PET-MAD-S 1.6 (machine-learned potential) gives ordered Hf0.25Zr0.75O2 (space group C2/m) a cell volume per atom of 10.9 Å3/atom.

SevenNet-0 (machine-learned potential) gives Cd2ZnSSe2 (space group Cm) (-2% biaxial strain in the (100) plane) an E(ε) − E(0) of 4.138 meV per atom and a ⟨σ∥⟩ (tension positive) of -1.258 GPa.

PET-OMAD-S (machine-learned potential) predicts that PbCdSeTe (space group R3m) (at 2 GPa) has a cell volume per atom of 26.5 Å3/atom.

DFT (PBE) predicts that CoCu (space group C2/m) (R-3m order) has a cell volume per atom of 11.5 Å3/atom.